Calculated properties

r²SCAN gives a complex of a Sn-on-Si substitution and Cu in an interstitial position in α-quartz SiO2 in P3221 (charge +1) (remark: such values missed their lab check) an initial-state O 1s core-level binding energy shift relative to the pristine crystal for an atom 3.3 Å from the defect center of 2.06 eV, an initial-state O 1s core-level binding-energy shift relative to the perfect crystal (single atom 3.4 Å from the defect center, lower value of the 2 inequivalent sites at that distance) of 0.98 eV, an O 1s BE shift vs. defect-free bulk in the initial-state approximation (single atom 3.4 Å from the defect centre, higher-valued of 2 environments at this distance) of 1.14 eV, an initial-state Si 2p core-level binding energy shift relative to the pristine crystal for an atom 3.5 Å from the defect center of 0.63 eV, an initial-state O 1s core-level binding energy shift relative to the pristine crystal for an atom 3.6 Å from the defect center of 1.10 eV and an initial-state Si 2p core-level binding energy shift relative to the pristine crystal for an atom 4.0 Å from the defect center of 1.18 eV.

r²SCAN predicts that a complex of a N-on-O substitution and an O vacancy in corundum (Al2O3) (charge -1) (remark: such values missed their lab check) has an initial-state O 1s core-level binding energy shift relative to the pristine crystal for an atom 2.2 Å from the defect center of -0.55 eV, an initial-state O 1s core-level binding-energy shift relative to the perfect crystal (single atom 2.4 Å from the defect center, lower value of the 2 inequivalent sites at that distance) of -0.58 eV, an O 1s BE shift vs. defect-free bulk in the initial-state approximation (single atom 2.4 Å from the defect centre, higher-valued of 2 environments at this distance) of -0.42 eV, an initial-state O 1s BE shift vs. the perfect crystal (avg. of 2 atoms, 3.0 Å from defect center) of -0.32 eV, an initial-state O 1s core-level binding-energy shift relative to the perfect crystal (single atom 3.1 Å from the defect center, lower value of the 2 inequivalent sites at that distance) of -0.54 eV and an O 1s BE shift vs. defect-free bulk in the initial-state approximation (single atom 3.1 Å from the defect centre, higher-valued of 2 environments at this distance) of -0.41 eV.

r²SCAN predicts that a complex of a S-on-O substitution and F in an interstitial position in monoclinic HfO2 in P21/c (charge +1, on the O site with 3 Hf at 2.04 to 2.14 Å) (remark: such values missed their lab check) has an initial-state O 1s core-level binding energy shift relative to the pristine crystal for an atom 2.4 Å from the defect center of 0.49 eV, an initial-state O 1s core-level binding-energy shift relative to the perfect crystal (single atom 2.6 Å from the defect center, lower value of the 2 inequivalent sites at that distance) of 0.48 eV, an O 1s BE shift vs. defect-free bulk in the initial-state approximation (single atom 2.6 Å from the defect centre, higher-valued of 2 environments at this distance) of 1.88 eV, an initial-state O 1s core-level binding energy shift relative to the pristine crystal for an atom 2.7 Å from the defect center of 0.44 eV, an initial-state O 1s core-level binding energy shift relative to the pristine crystal for an atom 3.0 Å from the defect center of 0.06 eV and an initial-state O 1s core-level binding energy shift relative to the pristine crystal for an atom 3.2 Å from the defect center of 0.43 eV.

r²SCAN gives S on O's site next to a vacancy of O in beta-Ga2O3 in C2/m (charge +2, on the O site with 4 Ga at 1.87 to 2.07 Å and the O site with 3 Ga at 1.84 to 1.94 Å) (remark: such values missed their lab check) an O 1s binding energy shift from the defect-free crystal in the initial-state approximation, for one atom 3.5 Å from the defect centre (highest value of 3 site types at this distance) of 1.05 eV, an initial-state O 1s core-level binding energy shift relative to the pristine crystal for an atom 4.1 Å from the defect center of 0.75 eV and an initial-state O 1s core-level binding energy shift relative to the pristine crystal for an atom 4.9 Å from the defect center of 1.28 eV.